DFT results

| compound | space group | functional | magnetic moment [μB/atom] |
|---|---|---|---|
| Sn2YLa3 | #72 | r2SCAN | 0.60 |
| Pt3PdFe6 | #11 | r2SCAN | 2.01 |
| Cs2SrNiF6 | Fm-3m | r2SCAN+U | 0.00 |
| CuMn2Zr3 | #123 | r2SCAN | 0.79 |
| TiCsSe2 | #15 | r2SCAN+rVV10 | 0.00 |
| Rb3PaU3Se8 | R-3m | r2SCAN+rVV10 | 0.67 |
| Sc3Co2Sn3 | Cmcm | r2SCAN | 0.00 |
| HgCuH2F8 | #2 | r2SCAN+rVV10 | 0.03 |